Calculated properties

monoclinic hafnia, point defect Auᵢ, N↑ − N↓ equivalent to 1 μB at q = +2 and 0 μB at q = +1 by HSE06 hybrid DFT (remark: one charge is never the lowest (negative U); such energies were too low in their lab check) => vertical emission energy for radiative electron capture at charge state +2 1.88 eV, vertical electron photoionization energy of the defect in charge state +1 5.38 eV
β-silicon nitride, V(N)-Si(N) pair, at N sites with 3 Si neighbors (average 1.74 Å) and 3 Si neighbors (average 1.74 Å), spin moment 1 μB in the -1 charge state and 0 μB in the -2 charge state by HISS (remark: one charge is never the lowest (negative U); such values missed their lab check) => vertical emission energy for radiative electron capture at charge state -1 1.59 eV, vertical electron photoionization energy of the defect in charge state -2 3.23 eV, vertical emission energy for recombination of a valence band hole with the defect in charge state -2 3.40 eV, vertical photoionisation energy for hole release from charge state -1 5.04 eV